Q: What does r2SCAN+rVV10 give for the band of the bend of CH bonded to two C and Ru (mixed with the Si-O stretch of OH bonded to Ru and Si; the 5th highest in wavenumber of 5 such; 6 modes per cell) at the reacting site before the step O-Ru(C5H5)* + H2O + H2O → O-Ru(OH)* + CpH + H2O (earlier: RuCp2 binds at O-H and loses Cp as CpH) on α-cristobalite SiO2(101) with a single-silanol density of 4.9 nm⁻² (1.6 nm² cell) (remark: not checked against measurements)?
A: The infrared intensity (per cell, field normal to the surface) is 29 km/mol.